First-principles data

cubic Cu (copper) in Fm-3m, tungsten on a copper site at a coherent twin boundary (CTB) on (111); RPBE on r2SCAN geometries (remark: not checked against measurements); segregation energy at the site closest to the fault plane (negative = bound): 0.071 eV; segregation energy at the lowest-energy site near the fault (negative = bound): -0.005 eV
gas-phase reaction Al(acac)Cl2 → Al(acac)Cl + Cl, acac: acetylacetonate; ωB97M-V//PBE0-D3(BJ) (remark: not checked against measurements); ΔrH(298 K): 523.0 kJ/mol
a free-standing (110) film of 8 cation layers cut from polar orthorhombic (Pca21) HfO2, polar axis c, with 1 HF taken up on each face per 36 Å² cell; r2SCAN+rVV10 (remark: not checked against measurements); average bond length in cation layer 1 from the surface (averaged over both surfaces): 2.078 Å; average bond length in cation layer 2 from the surface (averaged over both surfaces): 2.124 Å; average bond length in cation layer 3 from the surface (averaged over both surfaces): 2.125 Å; average bond length in cation layer 4 from the surface (averaged over both surfaces): 2.130 Å
amorphous 2:1:2 indium-gallium-zinc oxide, Zn atom (bonded to 4 O at 1.94 to 2.01 Å), pristine, quenched model 3; LAK on r2SCAN geometries (remark: such values missed their lab check; a learned potential made the glass; the sign means little, as η is near 1); ⁶⁷Zn quadrupolar coupling constant C_Q: -9.3 MHz
bare Ge(111), with adatoms and rest atoms (2×2), surface Ge atom (bonded to 3 Ge; 0.7 Å below the surface's top heavy atom; one of 3 alike); r2SCAN on r2SCAN+rVV10 geometries (remark: the real surface's full reconstruction is left out); Q_Bader of Ge (ground state): 0.08 e; Bader atomic charge q(Ge) in the core-hole final state, hole charge counted: -0.16 e
ZrO2 in P42/nmc, Ce on Zr's site; r2SCAN with HSE06 band edges (remark: the carriers may be the host's own; a charge may not be stable; not checked against measurements); highest stable charge state: 2 e
a-InGaZnO4 obtained at a quenching rate of 3 K ps⁻¹, O atom (bonded to 1 Ga and 2 Zn; 3.89 Å from the defect) at an O vacancy holding two H (charge +2; as one H on metal and a hydroxyl; the missing O was bonded to 2 In and 1 Ga; nearest metals Ga at 1.9 Å, In at 2.0 Å, In at 2.3 Å, Ga at 3.3 Å and Zn at 3.6 Å); LAK on r2SCAN geometries (remark: such values missed their lab check; a learned potential made the glass); nuclear quadrupole coupling constant C_Q of ¹⁷O: 5.36 MHz
conversion of H2O and SiF2(OH)(CH2SiH3) to SiH3(CH3) and SiF2(OH)2 in an aqueous medium, 1 M undissociated species in pure water, implicit solvent only; LC-ωPBE-D3(BJ)/SMD//B3LYP-D4 (remark: checked against only a few measurements); free energy of reaction ΔGr (T = 25 °C): -82.4 kJ/mol
ZnO (wurtzite), Mg content 66.7% of cation sites, (0001) film, +2% biaxial strain, one Mg32Zn16O48 SQS, single-domain; r2SCAN+rVV10; e33^clamped-ion: -0.19 C/m²; internal-strain part of the piezoelectric stress constant e33: 2.54 C/m²; clamped-ion elastic stiffness C33: 240 GPa
Si(100)(2×1) with two H atoms per dimer (one on each Si), etch step (*O)2(*SiH)SiF + HF(g) → (*O)(*SiH)SiF2 + *OH (HF breaking the Si-O back bond; O inserted in two of its back bonds), simulation box with 1.18 nm² in-plane area; r2SCAN+rVV10 (remark: its k-points omit Γ, so the gap may be too wide); vacuum-aligned HOMO level of the starting slab: -5.54 eV; lowest unoccupied level of the slab relative to the vacuum level before reaction: -3.76 eV
3C-silicon carbide, sodium-for-silicon substitution, charge state 0, 3 unpaired spins, defect concentration 1e20 cm⁻³; PBEsol (partly with r2SCAN force constants) + T-matrix and Boltzmann transport (remark: the same calculation in r2SCAN missed its lab check; leaves out scattering by the defect's spin or reorientation; the change in the bonds probably reaches beyond the atoms calculated; from a small supercell, whose images affect the defect strongly); avg. phonon-defect scattering rate (ΔIFC only, f = 2 THz): 0.64 ns⁻¹; avg. phonon-defect scattering rate (ΔIFC only, f = 3 THz): 4.6 ns⁻¹; avg. phonon-defect scattering rate (ΔIFC only, f = 4 THz): 44 ns⁻¹; avg. phonon-defect scattering rate (ΔIFC only, f = 6 THz): 100 ns⁻¹; avg. phonon-defect scattering rate (ΔIFC only, f = 8 THz): 130 ns⁻¹; avg. phonon-defect scattering rate (ΔIFC only, f = 12 THz): 130 ns⁻¹
the reaction SiClN(CH3)2* → SiN(CH3)2* + Cl* on Si-terminated NiSi2(111); optB88-vdW//rev-vdW-DF2 (remark: not checked against measurements); energy of reaction with all species adsorbed separately: -0.20 eV
isolated neutral Co–Rh diatomic system, collision: head-on, energy: CM frame, electronic state: lowest found; scalar-relativistic LDA (remark: not checked against measurements); minimum interatomic separation R_min in a collision at 1000 eV: 0.601 Å; minimum interatomic separation R_min in a collision at 3000 eV: 0.4274 Å
the reaction Si2H6* → SiH3SiH2* + H* on Rh(111) precovered with 4.0 Cl per nm², 1.01 nm² cell; harmonic transition-state theory on RPBE//rev-vdW-DF2 (remark: a bond is so stretched that an adsorbate may be little more than its pieces; an adsorbed state may be short-lived; the saddle is mainly another motion than the bond's breaking); log10 of the reverse rate constant in s⁻¹ at 300 °C, per site at unit coverages: -9.9
filled skutterudite LaOs4Sb12, geometry optimized at the r²SCAN level; PBEsol + Boltzmann transport with a constant relaxation time (remark: the same calculation in r2SCAN missed its lab check on Hall coefficients for a constant mean free path); low-field Hall coefficient R0 at T = 295 K: 22.5 ×10⁻¹⁰ m³/C
NH2 adsorbed on the clean Pd(111) surface, coverage 0.95 × 10¹⁴ cm⁻², molecular state; RPBE (remark: the same calculation in r2SCAN+rVV10 missed its lab check); adsorption energy, defined as E(adsorbate/surface) − E(surface) − E(free adsorbate): -2.01 eV